O interstitial in amorphous In-Ga-Zn-O (In:Ga:Zn = 3:2:1) (average over sites, Fermi energy at the conduction band bottom, with respect to ½O2) was studied in HSE06 (relaxed in HSE06) (remark: a learned potential made the glass; not checked against measurements, and a related check on crystals missed), where its formation energy (charge -2) equals -0.89 eV.

A S antisite on the Zn site in zinc-blende ZnS (F-43m, #216) (charge +2, Cs symmetry, further mode above the host's phonon bands: the highest of 7 calculated, largest on an S with 4 Zn as neighbours) was studied in DFT (r2SCAN) (remark: the structure may be metastable in r2SCAN; the ground state's spin is unsure; the defect has a further local mode, which wasn't calculated), where its harmonic wavenumber equals 420 cm-1.

Within PBE0-D3(BJ)//ωB97X-D3(BJ), the exchange reaction MoHCl4(g) + BH3(g) → MoH2Cl3(g) + BH2Cl(g) (remark: not checked against measurements) is found to have a reaction enthalpy at 298 K of -51.5 kJ/mol.

Within rev-vdW-DF2, the dissociation of adsorbed SiH3CH3 into adsorbed SiH2CH3 and H on the Si-terminated C54-TiSi2(111) surface precovered with 4.4 CH3CH(CH3)O/nm² (in-plane cell area 1.36 nm²) (remark: the layer has a lower arrangement that the search missed; the saddle has no imaginary mode on a rigid slab; the surface itself rearranges; counts from the reactant's rearranged layer; the top may be too high, as its layer is in a higher form than the reactant's; the search may have missed a lower arrangement of the layer; a reactant or product has no intact minimum) is found to have a Si-H distance in the transition state (breaking bond) of 1.62 Å, a net Bader charge on the adsorbate in the transition state of -0.21 e and a zero-point correction to the forward barrier of 0.02 eV.

Within optB88-vdW//rev-vdW-DF2, the surface step Ir(CH2CCH2)* → Ir* + CH2CCH2* on the Si-terminated (011) facet of IrSi (axis convention b < a < c) at 16.5 Si/nm² precoverage (in-plane cell area 1.57 nm²) (remark: this method puts whole depositions too far uphill; the surface itself rearranges) is found to have a reaction energy (each species adsorbed separately) of -1.71 eV.

Na at the Al position in aluminium nitride (charge +2, spin 1, about C3v symmetry, nucleus: Al with 4 N at 1.86 to 1.92 Å, 1.92 Å from the atom with the most spin, mean of 3 alike) was studied in r²SCAN on HSE06 geometries (remark: the ground state is unsure; may be spin-contaminated), where its quadrupole coupling eQVzz/h of ²⁷Al equals 6.63 MHz and its net spin on the atom (in its Voronoi cell) equals -0.003 electrons.

The reaction O-AlEt2* + H2O → O-AlEt(OH)* + C2H6 (co-reactant's ligand exchange; following O-H* + AlEt3 → O-AlEt2* + C2H6; the grafted Al is bonded to one O and one OH of the surface) on hydroxylated m-HfO2(-111) with 2.3 terminal and 2.3 bridging OH per nm² (in-plane supercell area of 1.31 nm²) was studied in r²SCAN+rVV10, where its highest occupied level of the slab (after the step, with any gaseous product gone, relative to vacuum) equals -6.40 eV, its lowest unoccupied level of the slab (after the step, with any gaseous product gone, relative to vacuum) equals -2.00 eV and its change in the cell's outward dipole (after the step, with any gaseous product gone, from the surface before the step) equals 0.11 e Å.

One HCl molecule in amorphous SiO2 of ordinary density, built by bond switching (at one cell's bottleneck, in a ring of 7 Si and 7 O atoms, centred 2.27 Å from the nearest atom of the undisturbed glass, closest contact H to O 1.92 Å) was studied in r²SCAN+rVV10 (remark: not checked against measurements; the glass is a bond-switching model; the top is approximate, as no saddle converged), where its barrier to permeation (highest point of the easiest path through the glass, relative to the free gas) equals 1.00 eV, its barrier to diffusion (highest point of the easiest path through the glass, relative to the lowest site) equals 1.38 eV and its zero-point correction to the barrier to permeation equals 0.08 eV.

Within r²SCAN+rVV10, the etch step *GeBr2 + HBr(g) → *GeBr2-Br + H (on 1 O) (HBr splitting its H-Br bond; once the site has reacted with 2 HBr) on rutile-structured GeO2 (110) surface without adsorbates (simulation cell of 1.07 nm²) (remark: other bonds change too; sensitive to the slab's thickness; the product isn't quite the equation's) is found to have a zero-point correction to the reaction energy (from the separated reactants to the product) of 0.14 eV.

Within DFT (PBEsol), S substituting for Co at the Σ5 (310)[001] symmetric tilt grain boundary in fluorite CoSi2 (one solute atom per 0.89 nm²) (remark: not checked against measurements; a lower, rearranged form isn't counted) is found to have a segregation energy from a substitutional site in bulk CoSi2 (negative if bound) (most stable site) of -0.31 eV.

the reactant complex of the gas-phase silylation RuF5 + SiH2Cl2 → Ru(SiHCl2)F4 + HF (quartet) was studied in ωB97M-V//ωB97X-D3(BJ) (remark: not checked against measurements), where its enthalpy at 298 K relative to the separated reactants equals -85.7 kJ/mol.

Within HSE06-D3(BJ)//r²SCAN+rVV10 with a ωB97M-V cluster correction, the etch step (*Si)2(*SiH)Si• + SF4(g) → (*Si)2(*SiH)SiF + SF3(g) (the dangling bond taking F from SF4) on Si(100)-(2×1):H with one H per dimer atom (simulation cell of 1.18 nm²) (remark: not checked against measurements; a structure isn't fully relaxed; its electronic state is in doubt) is found to have a desorption energy of the gaseous product of 0.05 eV.

the aqueous oxidation of the Si-Si bond of SiH(OH)2-SiH3 (a silicon cluster model) by peracetic acid with HF (nonconcerted oxidation, 3 additional explicit H₂O, 1 M preformed etchant complex) was studied in ωB97M-V/SMD//B3LYP-D4 (remark: this method missed its lab check), where its Gibbs energy of the reactant complex relative to the separated reactants (25 °C) equals 14.2 kJ/mol, its Gibbs energy of the first intermediate relative to the separated reactants (adduct, 25 °C) equals 62.7 kJ/mol, its Gibbs energy of the second intermediate relative to the separated reactants (adduct, 25 °C) equals 35.5 kJ/mol, its Gibbs energy of the third transition state relative to the separated reactants (2 Si-O bonds form, Si-Si breaks and O-O breaks, 25 °C) equals 69.9 kJ/mol and its Gibbs energy of the product complex relative to the separated reactants (25 °C) equals -535.8 kJ/mol.

Within binary-encounter-Bethe (BEB) theory on G0W0 levels//ωB97X-D3(BJ), gaseous VOBr (name: bromooxovanadium) (remark: not checked against measurements) is found to have a total electron-impact ionization cross section at 10 eV of 0.0391 Å², a total electron-impact ionization cross section at 12 eV of 0.594 Å², a total electron-impact ionization cross section at 15 eV of 2.10 Å², a total electron-impact ionization cross section at 20 eV of 4.33 Å², a total electron-impact ionization cross section at 30 eV of 7.08 Å² and a total electron-impact ionization cross section at 50 eV of 9.19 Å².

Diffusion of interstitial B in Ta2AlC (P63/mmc, #194) (relaxed minimum has B displacing C from its site, highest saddle of the (001) in-plane path, B with 3 Al and 2 Ta neighbours) was studied in DFT (r2SCAN), where its Bader charge of B equals -2.06 e and its Bader volume of B equals 16.6 Å³.

Within r²SCAN ΔSCF on r²SCAN+rVV10 geometries, a surface Cu atom (bonded to H and 8 Cu, and to Si of the adsorbate; 0.1 Å above the adsorbate-free surface's top heavy atom; one of 2 alike) beside intact adsorbed SiH4 on pristine Cu(100) (0.99 nm⁻² coverage) (remark: its lab check passed, but had no case like this; at best metastable, as a reacted form is lower) is found to have a core-level Cu 2p3/2 binding energy (from the Fermi level, calibrated to one measured line) of 933.19 eV, a core-level Cu 2p3/2 binding-energy shift (relative to the substrate's own line) of 0.39 eV, an initial-state part of the Cu 2p3/2 shift (relative to the substrate's own line) of 0.52 eV and a final-state (screening) part of the Cu 2p3/2 shift (relative to the substrate's own line) of -0.13 eV.

Within r²SCAN+rVV10//rev-vdW-DF2, Ru(C2H5)Cp(CO)2 adsorbed on Ru(0001) precovered with 7.5 NH per nm² (1.59 nm² cell) (remark: the same calculation in rev-vdW-DF2 missed its lab check on clean surfaces; the layer has a lower arrangement that the search missed) is found to have a change in adsorption energy from the clean surface (positive if weaker) of 0.78 eV.

Within DFT (r2SCAN), diffusion of the pair of substitutional S and a vacancy on Al sites along the coincidence interface of Al3Sc(111) with Ru(0001) (3:13 coincidence cell, rotation angle 16.1°, Ru strained by 2.7% and 2.7%) (remark: this method missed its lab check; an idealized interface) is found to have a migration barrier (along [10-1]) of 1.73 eV, a migration barrier (along [-12-1]) of 1.73 eV, a migration barrier in the easiest direction minus the bulk's of 0.33 eV and a migration barrier in the easiest direction minus the bulk's, plus the segregation energy of -0.77 eV.

Within harmonic transition-state theory on rev-vdW-DF2, the reaction CoCl2* + Si* → CoCl* + SiCl* on Co/Si-terminated CoSi(100) precovered with 13.7 Si per nm² (in-plane cell area 1.17 nm²) (remark: this method missed its lab check on clean surfaces' barriers; it may split as it lands; the surface itself rearranges; the barrier may be too high, as the path starts above the reactants' lowest state; a lower path, on which other bonds change too, may exist; the path may rise further; the barrier may be too low, as DFT didn't follow the whole path; only an estimate, as no saddle converged) is found to have a log10 of the forward rate constant in s⁻¹ (200 °C, per site at unit coverages) of 0.4, a log10 of the forward rate constant in s⁻¹ (300 °C, per site at unit coverages) of 2.7 and a log10 of the forward rate constant in s⁻¹ (400 °C, per site at unit coverages) of 4.3.

the step Al(CH3)2ClI* + ZrI3* → Zr(CH3)I3* + Al(CH3)ClI* on ZrAl3(110) (D0_23 structure, Al-terminated) was studied in RPBE//rev-vdW-DF2 (remark: this method puts whole depositions too far uphill), where its reaction energy (each species adsorbed separately) equals -0.30 eV.

Within ωB97M-V/SMD//B3LYP-D4, the aqueous cleavage of the Si-O bond of SiH(GeH3)2-OH (a cluster model of SiGe) by HF2⁻ (3 further explicit waters, etchant at 1 mol/L, associative path) (remark: this method missed its lab check) is found to have a Gibbs energy of the reactant complex relative to the separated reactants (25 °C) of 19.8 kJ/mol, a Gibbs energy of the first transition state relative to the separated reactants (Si-F forms, 25 °C) of 52.2 kJ/mol, a Gibbs energy of the intermediate relative to the separated reactants (adduct, 25 °C) of 32.7 kJ/mol, a Gibbs energy of the second transition state relative to the separated reactants (Si-O breaks and 2 H transfers, 25 °C) of 46.9 kJ/mol and a Gibbs energy of the product complex relative to the separated reactants (25 °C) of -4.6 kJ/mol.

The band of the bend of NH bonded to two Si (one mode per cell) at the reacting site after the step N-MoF5* + NH3 → N-MoF4(NH2)* + HF (earlier: MoF6 binds at N-H and loses F as HF; one surface proton had also moved) on β-Si3N4(0001) with 6.0 NH2 and 6.0 NH per nm² (1.5 nm² cell) was studied in r²SCAN+rVV10 (remark: not checked against measurements; the product may have lower forms), where its infrared intensity (per cell, field normal to the surface) equals 1.6 km/mol.

Within DFT (r2SCAN), Ni on Sc's site in cubic Sc2O3 (Ia-3) (on the 8a site with 6 O neighbours at a mean 2.12 Å) is found to have a distance from the Ni atom to its nearest neighbour, O (charge +1) of 1.93 Å, a displacement of the Ni atom from the lattice site (charge +1) of 0.00 Å, a distance from the Ni atom to its nearest neighbour, O (charge -3) of 1.85 Å and a displacement of the Ni atom from the lattice site (charge -3) of 1.22 Å.

Ir(hfac)(CO)2 adsorbed on Ir(111) precovered with 5.6 NH per nm² (1.61 nm² cell, hfac: hexafluoroacetylacetonate) was studied in rev-vdW-DF2 (remark: the layer rearranges into a lower form than its reference; the layer has a lower arrangement that the search missed; the search may have missed a lower arrangement of the layer), where its shortest bond from adsorbate Ir to surface Ir equals 2.63 Å, its shortest bond from adsorbate C to surface Ir equals 1.95 Å, its longest Ir-C bond length within the adsorbate equals 2.03 Å, its longest C-O bond length within the adsorbate equals 1.27 Å, its longest Ir-O bond length within the adsorbate equals 2.11 Å and its longest C-C bond length within the adsorbate equals 1.54 Å.

AlMe2(OiPr) adsorbed on hydroxylated β-Ga2O3(010), with 5.8 terminal OH and 5.8 bridging OH per nm² (molecular adsorption, coverage 0.73 nm⁻²) was studied in r²SCAN+rVV10 (remark: a bond of the surface opens), where its net Bader charge on the adsorbate equals 0.14 e and its vacuum level shift on adsorption equals 0.13 eV.

Within transition-state theory with Eckart tunneling on CCSD(T)//ωB97X-D3(BJ), the exchange reaction IrCl(CO)3(g) + Si2H6(g) → IrH(CO)3(g) + SiH3SiH2Cl(g) (remark: not checked against measurements; its basis overbinds saddles with such heavy atoms, so the barrier is probably too low) is found to have a log10 of the rate constant in cm³ molecule⁻¹ s⁻¹ (100 °C, high-pressure limit) of -21.1, a log10 of the rate constant in cm³ molecule⁻¹ s⁻¹ (200 °C, high-pressure limit) of -19.8, a log10 of the rate constant in cm³ molecule⁻¹ s⁻¹ (300 °C, high-pressure limit) of -18.9 and a log10 of the rate constant in cm³ molecule⁻¹ s⁻¹ (400 °C, high-pressure limit) of -18.3.

Ir on Zn's site in wurtzite ZnO (P63mc) (charge 0, spin 3/2, about C3v symmetry, nucleus: O with 4 Zn at 1.96 to 1.98 Å, 5.02 Å from the atom with the most spin, mean of 6 alike) was studied in DD-PBE0 on HSE06 geometries, where its isotropic ¹⁷O hyperfine coupling a equals -1.09 MHz, its axial ¹⁷O hyperfine coupling b (A∥ = a + 2b) equals -0.18 MHz and its net spin on the atom (in its Voronoi cell) equals 0.003 electrons.

Within LAK on r²SCAN geometries, a Ga atom (bonded to 5 O; 3.50 Å from the defect) at an O vacancy holding one H (charge +1; as H on metal; the missing O was bonded to 1 In, 2 Ga and 1 Zn; nearest metals Ga at 1.8 Å, Zn at 2.1 Å, Ga at 2.3 Å, In at 2.4 Å and Ga at 3.5 Å) in amorphous In-Ga-Zn oxide (In:Ga:Zn = 1:4:1) (remark: such values missed their lab check; a learned potential made the glass) is found to have a quadrupole coupling C_Q of ⁷¹Ga of 23.7 MHz.

Within hybrid DFT (HSE06), nitrogen vacancy near the interface of (0001)-oriented GaN with Al2SiO5 (GaN side of interface 1, the Ga-face (0001) of GaN facing Al2SiO5, 4.1 Å in, 4 Ga neighbours) (remark: one site in one model) is found to have a net spin moment (charge state +3) of 0.00 μB and a shortest distance across the vacancy, Ga-Ga (charge state +3) of 3.83 Å.

The etch step (*N)(*O)2SiF + HCl(g) → (*O)2SiClF···*NH (HCl adding across the Si-N back bond) on amorphous Si2N2O surface with 1.7 NH2/nm², 3.4 OH/nm² and 3.4 NH/nm² (at the Si that starts bonded to F at 1.59, O at 1.62, O at 1.62 and N at 1.70 Å, 1.18 nm² cell) was studied in RPBE//r²SCAN+rVV10 (remark: not checked against measurements; a proton is already shared or passed in the adsorbed state; one patch of a glass that a learned potential made; one site of one small amorphous model; the surface is metastable, as it has a lower form), where its adsorption energy before reaction (negative if bound) equals -0.32 eV.

Within r²SCAN+rVV10, the ligand transfer O* + SiF4 → O-SiF3* + F*, which hands F to a top Ti atom (originally bonded to 5 O) on uncovered (110) surface of TiO2 in the rutile structure (surface area of 1.15 nm² per cell) (remark: sensitive to the slab's thickness) is found to have a length of the new F-Ti bond in the product of 1.76 Å and a length of the new Si-O bond in the product of 1.60 Å.

Within r²SCAN on HSE06 geometries, Be at the Ga position in gallium mononitride (charge 0, spin 1/2, about C3v symmetry, nucleus: N with 4 Ga at 1.95 Å, 2.99 Å from the atom with the most spin, mean of 3 alike) (remark: in a test radical the isotropic part was over 25% off the all-electron value) is found to have an isotropic ¹⁴N hyperfine coupling a of 4.87 MHz and an axial ¹⁴N hyperfine coupling b (A∥ = a + 2b) of 2.84 MHz.